Computed values

We ran HSE on the (V_Mg + Li_Mg) complex in periclase (MgO) (lowest-energy configuration for each charge state) (remark: the pair may not be bound; not checked against measurements) and found that its Ω_rel for q = -2 with EF at the valence-band maximum is 4.8 Å³ and its relaxation volume ΔV_rel of the -2 charge state, Fermi energy at the conduction band edge is -15.8 Å³.

We ran rev-vdW-DF2//r2SCAN+rVV10 on Sn(OMe)4 adsorbed on α-cristobalite SiO2(101) with 4.9 single silanols per nm² (not dissociated, surface concentration 0.61E14 cm-2) (remark: the same calculation in r2SCAN+rVV10 missed its lab check) and found that its adsorption energy E_ads (negative = exothermic) is -1.41 eV.

We ran r2SCAN+rVV10 on tetragonal Hf0.5Zr0.5O2:Ce (P42/nmc, Ce at 12.5% of cations) (εxx = εyy = 0% referred to the polar phase's (001) plane, this phase's own lowest-energy orientation, one SQS realization, Hf14Zr14Ce4O64) (remark: not checked against measurements) and found that its mean electronic dielectric constant is 5.19.

We ran r2SCAN+rVV10 on the band of the up-and-down vibration of H bonded to three Mo (mixed with the in-plane vibration of H bonded to three Mo; 2 modes per cell) at the reacting site after the step H2 → H* + H* (H2 dissociates at a bond to H) on pristine Mo(110) (lateral cell size 1.1 nm²) (remark: the product may have lower forms) and found that its contrib. of named motion to band is 68 %.

When CH_ads → C_ads + H_ads on Rh(111) (I precoverage = 6.0 nm⁻²) (simulation cell of 1.01 nm² in the surface plane) is calculated with RPBE//rev-vdW-DF2 (remark: not checked against measurements), the reaction energy relative to isolated adsorbed species, without coadsorbate interactions is 0.77 eV.

When Mg on Be's site in wurtzite BeO (P63mc) (charge -2, no free-carrier scattering, 1e20 defects/cm³, 300 K, relaxation-time approximation) is calculated with HSE06 (partly with r2SCAN force constants) + T-matrix and Boltzmann transport (remark: the same calculation in r2SCAN missed its lab check on dopants that give free carriers; the defect's scattering is probably a little low), the phonon frequency at 50% cumulative lattice thermal conductivity is 10 THz and the phonon mean free path (MFP) at which cumulative κ reaches 50% of the total is 23 nm.

We ran HSE on the (F_i + As_Si) complex in Si-I (charge +1, spin 1/2, about Cs symmetry, nucleus: Si with 4 Si at 2.32 to 2.35 Å, 2.32 Å from the atom with the most spin, mean of 2 alike) (remark: this charge is never the stable one; probably depends on the cell's size; the isotropic part lacks core polarization) and found that its isotropic ²⁹Si hyperfine parameter A_iso is -36.4 MHz and its anisotropic ²⁹Si hyperfine constant b (A∥ = a + 2b) is -2.47 MHz.

When an O atom (bonded to 1 In and 2 Ga; 3.39 Å from the defect) at an O vacancy (charge +2; the missing O was bonded to 2 In and 2 Ga; nearest metals Ga at 2.0 Å, In at 2.4 Å, In at 3.0 Å, Ga at 3.1 Å and In at 3.3 Å) in In-Ga-O in the amorphous phase (In:Ga at. ratio 1:5) is calculated with HSE06 on r2SCAN geometries (remark: such values missed their lab check; a learned potential made the glass; includes a lasting rearrangement of the glass), the ¹⁷O QCC (C_Q) is 5.77 MHz.

We ran PBEsol on r2SCAN+rVV10 geometries on a free-standing (0001) film of 9 cation layers cut from layered hexagonal (P63/mmc) AlN (indexed with a = 3.3 Å, b = 3.3 Å, c = 4.1 Å, no adsorbates) (remark: not checked against measurements) and found that its γ_surf (mean of both faces) is 1.0 J/m2, its energy relative to bulk wurtzite (P63mc) is 307.6 meV per cation, its energy of the crystal that it was cut from relative to the bulk wurtzite (P63mc) phase is 183.6 meV per cation and its unsigned vacuum potential jump ΔV_vac between opposite faces is 0.00 eV.

We ran scalar-relativistic r2SCAN on the fluorine–potassium neutral-atom pair in isolation (in the lowest electronic state located) and found that its HOMO energy at 0.4 Å is -2.96 eV, its HOMO energy at 0.45 Å is -3.56 eV, its HOMO energy at 0.5 Å is -3.35 eV, its HOMO energy at 0.6 Å is -3.27 eV, its HOMO energy at 0.7 Å is -3.04 eV and its HOMO energy at 0.8 Å is -2.96 eV.

When ZrO2:Ba (Pca2₁, 3.12% cation-site substitution, 1.56% of O sites vacant for charge balance) ((111) growth plane, +1% biaxial strain, disorder represented by a single quasi-random Zr31BaO63 supercell) is calculated with r²SCAN (remark: not checked against measurements), the mean strain-clamped static permittivity, electronic plus ionic is 27.3, the κ along the surface normal of the film (static, fixed strain) is 26.7, the mean electronic dielectric constant is 4.99, the clamped static relative permittivity along a (long axis) is 23.1, the low-frequency dielectric constant along [010], clamped cell is 29.0 and the static k value along the polar c axis at fixed strain is 30.0.

We ran r²SCAN on Ag at the Σ5 (310)[001] symmetric tilt grain boundary in fcc Cu (one solute atom per 0.81 nm²) (remark: this method missed its lab check) and found that its minimum segregation energy over all sites, relative to a substitutional site in bulk Cu (negative if bound) is -0.79 eV.

When a Zn atom (bonded to 4 O; 3.17 Å from the defect) at an O vacancy holding one H (charge -1; as H on metal; the missing O was bonded to 2 In and 2 Zn; nearest metals Zn at 1.6 Å, In at 1.9 Å, Zn at 2.3 Å, In at 2.8 Å and Zn at 3.5 Å) in amorphous In-Ga-Zn oxide (In:Ga:Zn = 1:1:2) is calculated with r²SCAN (remark: such values missed their lab check; a learned potential made the glass; metals trap two of the electrons, and in HSE06 such forms are almost never as stable as charge +1), the ⁶⁷Zn NMR quadrupolar coupling parameter C_Q is 32.9 MHz and the electric field gradient asymmetry parameter is 0.59.

We ran HSE06 ΔSCF on r2SCAN+rVV10 geometries on a C atom (bonded to F and 2 C, and to Ga of the surface) of intact adsorbed hexafluorobutadiene on bare amorphous InGaZnO4 substrate (adsorbate coverage of 0.86 per nm²) (remark: its lab check passed, but had no case like this; one small patch, and a learned potential made the glass; a bond of the surface opens) and found that its C 1s binding energy (referenced to the vacuum level of the adsorbate-free surface, calibrated to one measured line) is 292.25 eV.

When the (50-51) symmetric tilt grain boundary about the [1-210] axis in hcp Ru is calculated with r2SCAN + Landauer transport (remark: this method missed its lab check; may not be converged), the specific resistance is 0.505 fΩ m², the electron reflection coefficient R (mean) is 42.0 % and the specific Landauer conductance (per unit area) is 0.8308 ×10¹⁵ S/m².

We ran r2SCAN+rVV10 on the band of the rock of CH3 bonded to Si (mixed with the antisymmetric Si-C stretch of CH3 bonded to Si; the 3rd highest in wavenumber of 3 such; 3 modes per cell) at the reacting site after the step O-H* + SiMe3(NMe2) → O-SiMe3* + HNMe2 on hydroxylated (-111) face of monoclinic-phase HfO2 with singly coordinated OH at 2.3 nm⁻² and bridging OH at 2.3 nm⁻² (lateral cell size 1.3 nm²) (remark: not checked against measurements; the product may have lower forms) and found that its IR intensity per cell with the field normal to the surface is 0.4 km/mol.

We ran r2SCAN + Boltzmann transport with a constant mean free path on HLiPd (P4/mmm, tetragonal) (after r2SCAN structural relaxation) (remark: this method missed its lab check; a component's sign depends on the scattering that is assumed) and found that its low-field Hall coefficient R0 for H ∥ a at T = 295 K is -3.12 ×10⁻¹⁰ m³/C, its low-field ordinary Hall coefficient RH at 295 K for B ∥ c is 3.33 ×10⁻¹⁰ m³/C and its directional mean of the ordinary Hall coefficient for ωcτ ≪ 1 at 295 K (RH < 0 for electrons) is -0.967 ×10⁻¹⁰ m³/C.

We ran ωB97X-D3(BJ) on gaseous AlMe(CF3)⁻ (singlet, anion of: methyl(trifluoromethyl)aluminium) and found that its zero-point energy EZP is 1.279 eV.

When the La_Al defect in ordered In0.125Al0.875N (Cm, monoclinic) (chemically ordered alloy, 2a site, 4 N neighbors, mean bond length 1.91 Å) is calculated with HSE, the PL FWHM (300 K, electron capture, initial charge +1) is 0.53 eV.

When Mo substituting for one Si atom in the outermost atomic layer of Si-terminated NiSi2(111) (relaxed Mo position: off-site) is calculated with rev-vdW-DF2, the h_Mo above the clean-surface top atomic plane is -2.25 angstrom, the deviation of the molybdenum atom from the regular lattice position is 2.25 angstrom, the shortest Mo–Si distance is 2.46 angstrom, the shortest Mo–Ni distance is 2.76 angstrom, the AIM atomic charge q_Mo is 0.17 e and the largest atomic displacement in the host lattice is 0.26 angstrom.

When froodite (Bi2Pd) (structure optimized with r2SCAN, axes chosen so that a > c > b) is calculated with r2SCAN + Boltzmann transport with a constant mean free path (remark: not checked against measurements), the transverse Lorentz-force magnetoresistance Δρ/ρ (mean over three axes, B × MFP = 100 T nm) is 3.4 %, the transverse Lorentz-force magnetoresistance Δρ/ρ (mean over three axes, B × MFP = 1000 T nm) is 68 %, the orbital contribution to the longitudinal magnetoresistance at Bλ = 100 T nm, averaged over x, y and z is 1.8 % and the orbital contribution to the longitudinal magnetoresistance at Bλ = 1000 T nm, averaged over x, y and z is 33 %.

When the gas-phase dissociative ionization e⁻ + CF3CN → CF3⁺ + CN + 2 e⁻ (parent molecule: trifluoroacetonitrile) is calculated with CCSD(T)//ωB97X-D3(BJ), the Eth (thermochemical, 0 K) is 13.85 eV.

When Sn ad-cluster of 6 atoms on W(110) (lowest-energy 2D structure, lying flat) is calculated with r2SCAN+rVV10, the minimum intra-cluster Sn-Sn bond length is 3.03 angstrom, the shortest adsorbate–W(surface) distance is 2.77 angstrom, the net atomic charge summed over the cluster, Bader method is -0.08 e, the Σm_Hirshfeld over the cluster atoms (spin only) is 0.0 μ_B and the adhesion energy from a single-point free-cluster reference at the supported geometry (positive if bound) is 18.45 eV.

We ran CCSD(T)//ωB97X-D3(BJ) on the gas-phase dissociative electron attachment e⁻ + LuBr2 → LuBr + Br⁻ (remark: not checked against measurements) and found that its Eth (thermochemical, 0 K) is 0.46 eV.